Computed values

crystal & symmetry & system & functional & Einstein frequency along the stiffest axis (all other atoms fixed) [1/cm] & Einstein wavenumber along the intermediate principal axis (all other atoms fixed) [1/cm] & lowest vibrational wavenumber from the single-atom partial Hessian (all other atoms frozen) [1/cm] \\
\hline
4H-SiC & - & Sc-P pair (Sc_Si–P_Si), 4H polytype, charge +1, C1 symmetry, atom: the defect's P, with 4 C as neighbours & DFT (r2SCAN) & 551 & 509 & 504 \\
CuAu-I ordered InGaAs2 & P-4m2 & vacancy of In next to interstitial H, In and Ga in alternate (001) planes (the real alloy is mostly random), charge -2, Cs symmetry, atom: the defect's H, with 1 As as neighbours & DFT (r2SCAN) & 2140 & 573 & 492 \\